DFT results

Formula	Space group	Theory	E_form [eV per atom]
KMgBi	P4/nmm	HSEsol	-0.60